Simulation summary

adsorbed MoOCl2 on Mo(110)
functional: RPBE//rev-vdW-DF2
remark: the same calculation in rev-vdW-DF2 missed its lab check on binding energies; some starts fell apart, so it may be short-lived
Gibbs free energy change on adsorption (harmonic) at 200 °C and 10 Pa: -1.85 eV
Gibbs free energy change on adsorption (harmonic) at 300 °C and 10 Pa: -1.56 eV
Gibbs free energy change on adsorption (harmonic) at 400 °C and 10 Pa: -1.27 eV